At the r²SCAN level, a neutral Mg vacancy (next to 1 Au, 6 Mg and 3 Rh) in Mg8Rh2Au in P-1 (33-atom cell) shows a mean outward displacement of first-shell atoms from the defect site of -0.235 angstrom and a maximum host-atom displacement of 2.315 angstrom.